Simulation summary

Calculations on Bi3 Li1 Pt2 (Fmm2) with PBE yield a ΔE_f of -0.27 eV/atom. With r2SCAN+D4, we obtain for Ga2SeS (P3m1) a net magnetization of 0.00 μB per atom. With phonons alone in r2SCAN, at 300 K, we obtain for As1 Rh1 Sr1 (P2_13) a r2SCAN electron mean free path at room temperature of 8.2 nm. Calculations on Ba5 H2 I4 S2 (Cmcm) with r2SCAN yield a density ρ of 4.39 g/cm3, an energy relative to competing phases of 141 meV atom⁻¹ and a cohesive energy (E_coh) of 3.74 eV/atom.